PET-OMat-S (machine-learned potential) run on CdHgZn2Te4 (No. 82), uniaxially strained by +2.25% along [110] finished: energy relative to the unstrained structure = 2.517 meV/atom, uniaxial stress σ (positive in tension) = 1.059 GPa
PET-MAD-S 1.6 (machine-learned potential) run on SnGeBi4Te8, 2D sheet, +3% in-plane uniaxial strain perpendicular to the shortest lattice vector finished: energy relative to the unstrained structure = 4.093 meV/atom, uniaxial membrane stress (negative in compression) = 1.764 N/m
r²SCAN+D3(BJ) run on In6TeSe2S3 (No. 8), uniaxially strained by -3.6% along [100] (remark: doubtful: it includes the strain energy of another functional's geometry) finished: energy relative to the unstrained structure = 6.144 meV/atom
PET-OMAD-S (machine-learned potential) run on Hf3ZrO8 (P-4m2), +2% biaxial strain in the (110) plane finished: energy relative to the unstrained structure = 10.45 meV/atom, mean in-plane normal stress in the tension-positive convention = 7.300 GPa